According to rev-vdW-DF2, the dissociation of MoO(NH)(OH)Cl* into MoO(OH)Cl* and NH* on Mo/N-terminated β-Mo2N(001) has a Mo-N distance in the transition state (breaking bond) of 2.74 Å, a magnitude of the transition state's imaginary frequency (rigid slab) of 176 cm-1, a net Bader charge on the adsorbate in the transition state of -1.70 e and a zero-point correction to the forward barrier of -0.02 eV.

At the rev-vdW-DF2 level, the reaction Mo((CH3)3CN)2(N(CH3)2)2* → Mo((CH3)3CN)(N(CH3)2)2* + (CH3)3CN* on Mo(110) precovered with 3.4 N(CH3)2 per nm² (supercell area of 1.75 nm²) shows a Mo-N distance in the transition state (breaking bond) of 3.46 Å, a magnitude of the transition state's imaginary frequency (rigid slab) of 59 cm-1, a net Bader charge on the adsorbate in the transition state of -1.36 e and a zero-point correction to the forward barrier of 0.17 eV.